Computed values

1. YTaN2 (Pnma), (100) surface, ending in YTa over N: DFT-r2SCAN work function Φ 3.8 eV
2. NdRh2B2C (I4/mmm), neutral Rh vacancy, Rh-rich: DFT-r2SCAN defect formation energy without geometry optimisation 2.40 eV, net magnetic moment change without the 4f contribution 0.0 μ_B
3. monoclinic zirconium oxide, V_Zr-Ta_Zr: PBE0 (remark: the host may rearrange around Ta_Zr–v_Zr(0)) metastable (0/-) CTL above the VBM 2.24 eV
4. 4H-carborundum, V_C-Ga_Si: DFT-HSE06 pair binding energy (energy cost of separating the pair) for (Ga_Si-V_C) (q = +1) from Ga_Si (q = -1) + V_C (q = +2) 1.91 eV, pair binding energy (energy cost of separating the pair) for (Ga_Si-V_C) (q = 0) from Ga_Si (q = -1) + V_C (q = +1) 1.50 eV, pair binding energy (energy cost of separating the pair) for (Ga_Si-V_C) (q = -1) from Ga_Si (q = -1) + V_C (q = 0) 0.79 eV
5. (311)-oriented Cu2ZnO4 surface (Fd-3m), Cu-terminated, with 3 O beneath, from the bulk band edges: DFT-HSE06 CBM depth below vacuum 5.3 eV
6. wurtsalt ZnZrN2 (P3m1): DFT-r2SCAN shortest Zn–N bond length 1.93 angstrom, shortest Zr–N bond length 2.13 angstrom
7. (001)-oriented distorted inverse spinel lithium copper vanadate surface, terminated by half a layer of Li, with 2 O beneath: DFT-r2SCAN sphere-integrated magnetic moment of the topmost copper atoms 0.66 μ_B
8. (10-10)-oriented BaCa2Se3 surface (P-3m1), terminated by Se (out of CaSe), with Ca (out of CaSe) and BaSe beneath: r²SCAN+rVV10 perpendicular relaxation of the outermost selenium atoms away from the slab's central plane -0.14 angstrom